First-principles data

half-Heusler TiPtGe, +1% biaxial strain in the (111) plane
functional: DFT (PBEsol)
strain energy per atom: 3.232 meV atom⁻¹
mean in-plane stress σ∥ (positive = tensile): 2.966 GPa

ScTaO4 in Pc, +1% biaxial strain in the (010) plane
functional: r2SCAN meta-GGA
strain energy per atom: 1.011 meV atom⁻¹
mean in-plane stress σ∥ (positive = tensile): 1.956 GPa

Pt4AlTlP3I3 in No. 156, -1.5% uniaxial strain along [0001]
functional: DFT (PBE)
remark: doubtful: it relaxed to a cell whose proportions differ from the given one's by over 8%
strain energy per atom: 0.061 meV atom⁻¹
σ_uniaxial (tensile > 0): -0.185 GPa

NbVN2 in No. 25, -1.5% uniaxial strain along [100]
functional: MACE-MPA-0 (machine-learned potential)
strain energy per atom: 2.968 meV atom⁻¹
σ_uniaxial (tensile > 0): -6.546 GPa